Calculated properties

We ran DFT-HSE06 on GdScGe [I4/mmm] and found that its theoretical Eg is 0.00 eV.
When the point defect Ge(Ga) in Ta10Ga6N [P-31m] (1 out of 12) is calculated with DFT-HSE06, the ΔE_sub is -0.39 eV.
When the (110) surface of NbAu4 [I4/m] (13.5 Å film) is calculated with DFT-r2SCAN, the D(E) averaged from about 0.2 eV below to about 0.2 eV above EF is 0.564 states/eV per atom.
We ran DFT-HSE06 on Sb2Si2O7 [C2/m] and found that its ΔEf is -2.08 eV atom⁻¹.
We ran rVV10 on a sheet of TiSnPtS6 [R3] (3 layers) and found that its effective mass of electrons is 1.04 m0.
When Ti4W (0 0 1) [P21/m] (13.8 Å thick) is calculated with DFT-r2SCAN, the γ_surf is 2.06 J/m².
We ran r2SCAN-L on the (110) surface of Mg2IrZn2 [C2/c] (8.5 Å film) and found that its WF is 3.67 eV.
We ran DFT (LDA) on MgZr3Ir2NiGa2 [Amm2] and found that its D(E) averaged from about 0.4 eV below to about 0.4 eV above EF is 0.578 states/eV per atom.